Simulation summary

SrHf(BO3)2 (space group R-3, #148), (01-12)-oriented surface, outermost layer O, subsurface B, O, O and SrHf, from the bulk band edges
functional: DFT (r2SCAN)
E_vac − E_CBM: 1.80 eV